DFT results

Crystal  Space group  System  Functional  Remark  Binding energy (positive if they attract) [eV]
Cu  Fm-3m  Mn-N pair (Mn on Cu's site and interstitial N), 108-site supercell, 4.05 Å apart, sharing 1 host neighbour, N beside 6 Cu  DFT-r2SCAN  not checked against measurements  0.008